DFT results

Within ωB97M-V/C-PCM//B3LYP-D4, the aqueous cleavage of the Si-O bond of Si-OH at a bridgehead of the cage Si(OSiH2O)3SiH (a cluster model of SiO2) by H3PO4 (explicit solvation by 3 further H2O, 1 mol dm⁻³ etchant, by an associative mechanism) (remark: this method missed its lab check; the change with temperature is unreliable) is found to have a common logarithm of the transition-state theory (TST) rate per bond per second in 1 molar etchant at 80 °C of 1.5 and a common logarithm of the transition-state theory (TST) rate per bond per second in 1 molar etchant at 160 °C of 1.5. Within r2SCAN with semicore states, an In atom (bonded to 5 O at 2.02 to 2.54 Å) in amorphous indium gallium oxide with an atomic In:Ga ratio of 1:1 (defect-free, melt-quenched sample 5) (remark: such values missed their lab check, which had only other elements; a learned potential made the glass) is found to have a quadrupole coupling constant C_Q of ¹¹⁵In of -301 MHz. C on a lattice site paired with P on a lattice site (C_Ge–P_Ge) in diamond-cubic Ge (spin-polarized, total moment 1 μB at charge state 0 and 0 μB at charge state -1) was studied in HSE06 (remark: the pair isn't bound at some charges), where its charge-state transition level (0/-) referenced to the VBM equals 0.58 eV and its charge-state transition level (0/-) under the CBM equals 0.21 eV. Within r²SCAN, Ti on Zr's site in ZrSi2 (Cmcm) (rich limits set by the pure elements or spontaneous vacancies, ignoring other compounds) (remark: not checked against measurements) is found to have a heat of solution of bulk titanium at the Zr-rich limit of 0.22 eV and a heat of solution of bulk titanium at the Si-rich limit of -1.36 eV. a vacancy of O at the head-to-tail 90° domain wall on (011) in polar orthorhombic (Pca21) HfO2 (a twin that exchanges b and c, by the operation (a,c,b), charge 0, defect at (0.25, 0.75, 0.25) of the non-polar parent's cell, O site 3-fold in one domain and 4-fold in the other, one defect per 74 Å² of wall) was studied in HSE06 on r2SCAN+rVV10 geometries (remark: not checked against measurements), where its abs(ΔE) between the two domains equals 0.256 eV. Within HSE06, O interstitial (O_i) near the interface, m-HfO2(001) on a-SiO2 (6.3 Å into the monoclinic HfO2 from interface 1, bonded to 3 Hf + 1 O at charge +2, bonded to 3 Hf at charge -2) (remark: one site in one model) is found to have a net spin polarization N↑ − N↓ in charge state -1 of 1 μ_B, a d(O–Hf), shortest bond of the O atom, q = -1 of 2.081 Å, an intrinsic atomic orbital charge, O atom, q = -1 of -0.61 e and a maximum Hirshfeld spin moment on a single atom (O), charge state -1 of 0.52 μ_B. Within ωB97M-V/C-PCM//B3LYP-D4, the cleavage of the Si–O bond by aqueous HF2⁻ in the Si(OH)2F-OSiH3 cluster model of SiO2 (explicit solvation by 2 further H2O, 1 mol dm⁻³ etchant, by an associative mechanism) (remark: this method missed its lab check; the change with temperature is unreliable; rough, as its top isn't a saddle) is found to have a common logarithm of the transition-state theory (TST) rate per bond per second in 1 molar etchant at 80 °C of 7.0. Within r2SCAN+rVV10//rev-vdW-DF2, the loss of one H atom from adsorbed CH3CH(CH3)OH to the Mo(110) surface, leaving CH3CH(CH2)OH* and H*, at a CH2CHCH2 precoverage of 2.7 per nm² (simulation cell of 1.12 nm² in the surface plane) (remark: the same calculation in rev-vdW-DF2 missed its lab check on clean surfaces' barriers) is found to have a transition-state energy relative to the adsorbed reactant of 1.06 eV and a ΔETS relative to the clean surface (gas-phase reference for both) of 0.72 eV. the gas-phase dissociative ionization e⁻ + YCl3(PMe3) → YCl3 + PMe3⁺ + 2 e⁻ was studied in r2SCAN-D4//ωB97X-D3(BJ) (remark: not checked against measurements), where its thermochemical reaction threshold ΔE(0 K) equals 9.00 eV. an unsupported (001) nanosheet comprising 6 cationic layers of m-ZrO2 (P21/c) (2×1 cell, bare, doped with 1 N for O and 1 F for O per 54 Å² cell, dopants in the second cation layer) was studied in r2SCAN+rVV10 (remark: not checked against measurements), where its mean count of cations coordinating N equals 4, its ⟨d_bond⟩ of N equals 2.150 Å, its average net Bader charge per N atom equals -1.66 e, its mean count of cations coordinating F equals 3, its ⟨d_bond⟩ of F equals 2.300 Å and its average net Bader charge per F atom equals -0.81 e. Ge-doped cubic BN (F-43m) with 1.56% of the N sites substituted (1.3×10²¹ cm⁻³) (periodic doping, neutral charge state, lattice vectors held at pristine r2SCAN values, 3m symmetry at the dopant, SOC off) was studied in r²SCAN (remark: not checked against measurements; another form is close in energy, and other methods may prefer it), where its doping-induced shift of the lowest sublevel of the split conduction band edge (majority spin) equals -0.068 eV, its percentage spectral weight in the lowest-lying majority-spin level of the split conduction band bottom equals 32 %, its doping-induced shift of the second-lowest sublevel of the split conduction band edge (majority spin) equals 0.037 eV and its spectral weight of level 2 (second-lowest in energy) of the split conduction band edge, majority spin equals 66 %. Within LAK on r2SCAN geometries, a Zn atom (bonded to 4 O at 1.94 to 1.99 Å) (the lower in coupling of 2 such) in amorphous oxide with a metal composition of In:Ga:Zn = 5:1:6 (defect-free, melt-quenched sample 7) (remark: such values missed their lab check; a learned potential made the glass) is found to have a C_Q(⁶⁷Zn) of 13.5 MHz.